hybrid DFT (HSE06) gives TiMnIrSn [F-43m, No. 216] a computed minimum vertical band gap of 1.825 eV.
DFT (LDA) gives a two-dimensional crystal of At2Br [C2, No. 5] (4L) a cleaving energy of 0.2 J/m².
DFT-PBEsol predicts that Ba2SrCa [F-43m, No. 216] has an average volume per atom of 51 Å³/atom.
hybrid DFT (HSE06) predicts that the (11-20) surface of V2CS [R-3m] (7.6 Å film) has an E_vac − E_F of 4.3 eV.
optB86b-vdW gives HfZr3Se6Te2 [P3m1, No. 156] an electronic DOS in a window of about ±0.4 eV centered on the Fermi energy of 0.206 states/eV per atom.
hybrid DFT (HSE06) predicts that a neutral Va_Pd center in HfRhPdSn [F-43m, No. 216] (32 atoms per supercell) has an electronic DOS in a window of about ±0.4 eV centered on the Fermi energy of 0.458 states/eV per atom.
r2SCAN+rVV10 gives a Co_Te center (site 3 of 3) in monoclinic arsenic telluride (1/18 substitution) (remark: doubtful) a substitution energy of 1.9 eV.
DFT (r2SCAN) predicts that Y2Ni2O5 [P42/m, No. 84] has an E_f of -2.6 eV per atom.
hybrid DFT (HSE06) predicts that the (100) surface of LaCo2Ga5 [Immm] (4.0 Å film) has an E_vac − E_F of 3.8 eV.
DFT (r2SCAN) gives a neutral Cu vacancy in CaCuSb [P63/mmc] (24-atom cell, from the pure elements) a formation enthalpy of 0.1 eV.
r2SCAN+rVV10 gives a two-dimensional crystal of tungsten ditelluride (WTe2) an ionization potential (IP) of 4.9 eV.
DFT (r2SCAN) gives LaIrIn2(010) surface [Cmcm, No. 63] (15.3 Å thick) a surface energy of 0.9 J/m².
hybrid DFT (HSE06) predicts that MgHf4Zn5(110) surface [P4/mmm, No. 123] (6.9 Å thick) has a computed band gap of 0.0 eV.
DFT-PBEsol predicts that HfPdCu(110) surface [P4/mmm, No. 123] (7.1 Å thick) has a surface energy of 1.8 J/m².
DFT (r2SCAN) gives Sr3In3Sn2GeH3 [R3] a directionally averaged hole effective mass (harmonic mean) of 0.108 m0, a VRH shear modulus G of 29.26 GPa, a Young's modulus (Voigt–Reuss–Hill average) of 71.02 GPa, an enthalpy of mixing ΔH_mix from the P3m1 end members SrInGeH and SrInSnH of 1.846 meV/atom, a Poisson's ratio (Voigt–Reuss–Hill average) of 0.214 and a polycrystalline longitudinal elastic wave velocity v_l of 3.879 km/s.
vdW-DF gives MgLa2Rh4Si3 [P-4m2, No. 115] an electronic DOS in a window of about ±0.4 eV centered on the Fermi energy of 0.604 states/eV per atom.
r2SCAN+D3(BJ) predicts that a two-dimensional crystal of InSnTe [R-3m, No. 166] (1-layer) has a mean nearest-neighbour (NN) spacing of 2.814 Å, an out-of-plane distance between the outermost atoms of 9.221 Å and a unit-cell parameter a of 4.451 Å.
DFT-PBEsol gives Rb2HgGeSe4(100) surface [I-4, No. 82] (15.5 Å thick) a computed minimum vertical band gap of 1.362 eV.
DFT (r2SCAN) predicts that a (001)-oriented surface of americium(II) iodide (AmI2) [P21/c, No. 14] (15.2 Å thick) (remark: doubtful: it includes the strain energy of another functional's geometry) has a surface energy of 0.3 J/m².
DFT-PBEsol gives Ti2TaP [Cmcm] an average volume per atom of 15 Å³/atom.
SOGGA gives Rh4Co [C2/m, No. 12] (remark: doubtful: it includes the strain energy of another functional's geometry) an E_f of 0.1 eV per atom.
DFT (r2SCAN) predicts that UAuSn [P63/mmc] has an average volume per atom of 22 Å³/atom.
DFT-PBEsol gives CrB-type zirconium monosilicide an E_f of -1.0 eV per atom. Experiment gives ZrSi (phase not stated) a formation enthalpy of -35 kcal/mol (298 K).
hybrid DFT (HSE06) predicts that Rb2PtH6 [Fm-3m, No. 225] has an E_f of -0.5 eV per atom.
hybrid DFT (HSE06) gives Al substituting for B (site 2 of 2) in NiB4O7 [Cmcm] (1 in 16) (remark: doubtful) a computed largest gap near E_F of 4.707 eV.
hybrid DFT (HSE06) gives Sn2Te5 [C2/m, No. 12] a computed band gap of 0.8 eV.
DFT-PBEsol gives a (001)-oriented surface of zinc peroxide (ZnO2) [Pa-3, No. 205] (9.8 Å thick) an ionization potential (IP) of 5.3 eV.
DFT (r2SCAN) predicts that a Sc_Ti center in TiRhAs [Pnma, No. 62] (1/8 substitution) has a unit-cell parameter a of 6.381 Å, a unit-cell parameter b of 3.828 Å, a unit-cell edge length c of 7.421 Å, a mean dopant–neighbour distance over the 15 closest atoms of 2.996 Å and a relative variation of the volume per atom of 1.116 %.
rev-vdW-DF2 gives TaMo4S6Se4 [Cm] an electronic DOS in a window of about ±0.4 eV centered on the Fermi energy of 0.253 states/eV per atom.
PET-MAD-S 1.6+D3(BJ) (machine-learned potential) predicts that Cs2KInF4 [Cm, No. 8] has an average volume per atom of 24 Å³/atom.
vdW-DF2 predicts that a neutral Va_Ca center in CaPb3 [Pm-3m, No. 221] (32 atoms per supercell) (remark: doubtful) has an electronic DOS in a window of about ±0.4 eV centered on the Fermi energy of 0.537 states/eV per atom.
rMS-RPBEl gives an I_Cl center (1-fold site) in potassium hexachloroniobate(IV) (K2NbCl6) [P4/mnc, No. 128] (1/24 substitution) an electronic DOS in a window of about ±0.4 eV centered on the Fermi energy of 0.818 states/eV per atom.